Simulation summary

With r2SCAN with half a core hole, we obtain for an O atom (neighbours Ga at 1.92 Å (which has 4 O), In at 2.16 Å (4 O), In at 2.37 Å (6 O), Zn at 2.37 Å (4 O); 2.19 Å from the defect) at an O vacancy (charge +2; the missing O was bonded to 1 In and 2 Ga; nearest metals Ga at 1.9 Å, Ga at 2.0 Å, In at 2.6 Å, In at 3.0 Å and Zn at 3.5 Å) in low-density amorphous InGaZnO4 (5.24 g/cm³) (remark: such values missed their lab check; a learned potential made the glass) a shift of the onset of the O K-edge absorption (relative to the same atom without the defect) of 0.49 eV and a shift of the centroid of the O K-edge absorption (relative to the same atom without the defect) of -0.38 eV.